Computed values

crystal, system, theory, remark, adsorption energy E_ads (negative = exothermic) [eV]
InI3 adsorbate on the (101) surface of α-cristobalite SiO2 with a single silanol coverage of 4.9 per nm², "coverage 0.61 per nm², intact", r2SCAN+rVV10, "this method missed its lab check; counts from the monomer, though the vapour can be largely dimers", -1.18